Computed values

At the PW6B95-D3(BJ)//ωB97X-D3(BJ) level, the gas-phase reaction MoOF4 + Si(O)(OSiH3)2 → MoO(OSiF(OSiH3)2)F3 (second reactant: a molecular model of a silanone, which is an Si=O; surface modeled: silica) (remark: not checked against measurements; the new group bends back onto the metal, which a surface may not allow) shows a Δ_rH(298 K) of -348.9 kJ/mol.

According to r2SCAN-D4//PBE0-D3(BJ), the gas-phase reaction TiCp2Me2 + H2 → TiCpHMe2 + CpH (remark: not checked against measurements) has a ΔH_rxn at 298 K of 167.5 kJ/mol.

According to r2SCAN-D4//PBE0-D3(BJ), the gas-phase reaction Mo(N(CH3)2)4 → Mo(CH3NCH2)(N(CH3)2)2 + HN(CH3)2 (remark: not checked against measurements) has a Δ_rH(298 K) of 142.0 kJ/mol.

At the PBE0-D3(BJ)//ωB97X-D3(BJ) level, the reaction SnCl4(g) + SiH4(g) → Sn(SiH3)Cl3(g) + HCl(g) (remark: not checked against measurements) shows a Δ_rH(298 K) of 22.9 kJ/mol.